First-principles data

- α-cristobalite SiO2(101) with 4.9 single silanols per nm², C atom (in C9H17HfN2O3; bonded to 2 H, N and O) of the adsorbed product of the step O-Hf(C5H5)(NMe2)2* + O3 → O-Hf(C5H5)(NMe2)(NMeCH2-OOOH)* (earlier: HfCp(NMe2)3 binds at O-H and loses NMe2 as HNMe2), coverage 0.61 per nm²: r2SCAN ΔSCF on r2SCAN+rVV10 geometries (remark: not checked against measurements; the product may have lower forms) shift in C 1s core-electron binding energy (CEBE) from C coordinated to 3 H and one N in an isolated HfCp(NMe2)3 molecule 1.97 eV, initial-state component of the C 1s chemical shift with respect to C with one N and 3 H neighbours in cyclopentadienyl tris(dimethylamino)hafnium vapour 2.64 eV, C 1s XPS shift, final-state part (ref. C bonded to 3 H and 1 N in HfCp(NMe2)3 gas) -0.67 eV
- clean (-111)-oriented monoclinic HfO2 surface, C atom (bonded to 3 H and C) of intact adsorbed acetic acid, adsorption density 0.76 nm⁻²: r2SCAN ΔSCF on r2SCAN+rVV10 geometries (remark: not checked against measurements; at best metastable, as a reacted form is lower) BE(C 1s) − BE(C 1s, C bonded to 3 H and C in AcOH gas) -1.50 eV, ΔBE_initial-state(C 1s) vs. C bonded to 3 H and C in AcOH(g) -0.19 eV, core-hole screening contribution to the C 1s binding energy shift with respect to C bound to 3 H and another C in gaseous AcOH -1.31 eV
- bare TiN(100), C atom (bonded to 3 C and Ru; one of 2 alike) of intact adsorbed tricarbonyl(2,3-dimethylbutadiene)ruthenium, coverage 0.86 per nm²: RPBE ΔSCF on r2SCAN+rVV10 geometries (remark: not checked against measurements; a charge-transfer final state, so the main line may lie higher) core-level C 1s binding-energy shift (relative to C bonded to 3 C and Ru in gaseous Ru(dmbd)(CO)3, after adding the adsorbate-free surface's work function) -2.89 eV
- adsorbate-free Mo (110) facet, C atom (in C8H10O2Ru; bonded to 3 H and C; one of 2 alike) of the adsorbed product of the step Ru(dmbd)(CO)3 → Ru(dmbd)(CO)2* + CO* (dmbd = 2,3-dimethylbutadiene), adsorption density 0.89 nm⁻²: RPBE ΔSCF on r2SCAN+rVV10 geometries (remark: not checked against measurements; the product may have lower forms; a charge-transfer final state, so the main line may lie higher) core-level C 1s binding-energy shift (relative to C bonded to 3 H and C in gaseous Ru(dmbd)(CO)3, after adding the adsorbate-free surface's work function) -1.49 eV
- adsorbate-free Ru (0001) facet, C atom (bonded to 2 H, N and C; one of 3 alike) of intact adsorbed NEt3, adsorption density 0.99 nm⁻²: r2SCAN ΔSCF on r2SCAN+rVV10 geometries (remark: not checked against measurements) core-level C 1s binding-energy shift (relative to C bonded to 2 H, N and C in gaseous NEt3, after adding the adsorbate-free surface's work function) -0.24 eV, initial-state part of the C 1s shift (relative to C bonded to 2 H, N and C in gaseous NEt3, after adding the adsorbate-free surface's work function) 2.13 eV, final-state (screening) part of the C 1s shift (relative to C bonded to 2 H, N and C in gaseous NEt3, after adding the adsorbate-free surface's work function) -2.37 eV
- pristine (0001) facet of α-phase Al2O3, C atom (in C3H9Si; bonded to 3 H and Si; C-Si 1.90 Å) of the adsorbed product of the step SiMe3Cl → SiMe3* + Cl*, adsorption density 0.73 nm⁻²: PBEsol ΔSCF on r2SCAN+rVV10 geometries (remark: not checked against measurements; the product may have lower forms) ΔBE(C 1s) vs. C bonded to 3 H and 1 Si in Me3SiCl(g) -0.65 eV
- adsorbate-free Si(100) with buckled Si-Si dimers in a p(2×2) arrangement, C atom (bonded to 3 H and N; one of 2 alike) of intact adsorbed SiMe3(NMe2), adsorption density 0.85 nm⁻²: PBEsol ΔSCF on r2SCAN+rVV10 geometries (remark: not checked against measurements) ΔE_B(C 1s) relative to C bound to one N and 3 H in gaseous (CH3)3SiN(CH3)2 -0.14 eV
- adsorbate-free Cu (111) facet, C atom (bonded to 3 H and N; one of 2 alike) of intact adsorbed Me2NNH2, adsorption density 1.14 nm⁻²: r2SCAN ΔSCF on r2SCAN+rVV10 geometries (remark: not checked against measurements; the hole is probably overscreened in this small cell) core-level C 1s binding-energy shift (relative to C bonded to 3 H and N in gaseous Me2NNH2, after adding the adsorbate-free surface's work function) -0.24 eV, final-state (screening) part of the C 1s shift (relative to C bonded to 3 H and N in gaseous Me2NNH2, after adding the adsorbate-free surface's work function) -2.23 eV
- bare RuAl(110) surface, C atom (in C8H12Pt; bonded to 3 C) of reacted Pt(MeCp)Me3 (split into C8H12Pt (on Al and Ru), CH3 (on Al and Ru) and H (on Ru)), adsorption density 1.00 nm⁻²: RPBE ΔSCF on r2SCAN+rVV10 geometries (remark: not checked against measurements; other products may be lower) core-level C 1s binding-energy shift (relative to C bonded to 3 C and Pt in gaseous Pt(MeCp)Me3, after adding the adsorbate-free surface's work function) -1.97 eV
- bare W(110), C atom (bonded to H and 2 C, and to 2 W of the surface; one of 2 alike) of intact adsorbed (2,4-dimethylpentadienyl)(ethylcyclopentadienyl)ruthenium, coverage 0.88 per nm²: r2SCAN ΔSCF on r2SCAN+rVV10 geometries (remark: not checked against measurements; partly dissociated, with a bond stretched by over 18%) core-level C 1s binding-energy shift (relative to C bonded to H, 2 C and Ru in gaseous Ru(EtCp)(dmpd), 1.43, 1.43 and 2.19 Å from its heavy neighbours, after adding the adsorbate-free surface's work function) -0.58 eV, initial-state part of the C 1s shift (relative to C bonded to H, 2 C and Ru in gaseous Ru(EtCp)(dmpd), 1.43, 1.43 and 2.19 Å from its heavy neighbours, after adding the adsorbate-free surface's work function) 1.87 eV, final-state (screening) part of the C 1s shift (relative to C bonded to H, 2 C and Ru in gaseous Ru(EtCp)(dmpd), 1.43, 1.43 and 2.19 Å from its heavy neighbours, after adding the adsorbate-free surface's work function) -2.45 eV